* Ti3Ir2CuGaAl2 (space group Amm2): vdW-DF-C09 (remark: doubtful: it includes the strain energy of another functional's geometry) heat of formation -0.68 eV/atom
* Ga2Al5N7 (space group R3m): MACE-MPA-0+D3(BJ) (machine-learned potential) heat of formation -1.28 eV/atom